Calculated properties

monoclinic Sr3O2(O2) [C2/m] was studied in r²SCAN, where its magnetic moment equals 0.00 μB per atom.
hexagonal Pd6Si2P [P-62m] was studied in r²SCAN, where its magnetic moment equals 0.00 μB per atom.
Within r²SCAN, monoclinic YTiO3F [C2/m] is found to have a magnetic moment of 0.00 μB per atom.
Within r²SCAN, tetragonal BaBeCl4 [I41/a] is found to have a magnetic moment of 0.00 μB per atom.
orthorhombic TlF [Pbcm] was studied in HSE, where its magnetic moment equals 0.00 μB per atom.
Within r2SCAN+rVV10, trigonal HfBBr [P-3m1] is found to have a magnetic moment of 0.00 μB per atom.
Within r2SCAN+rVV10, rhombohedral CdInAsS [R3m] is found to have a magnetic moment of 0.00 μB per atom.
Al4CO3S [Cmc21] was studied in r²SCAN, where its magnetic moment equals 0.00 μB per atom.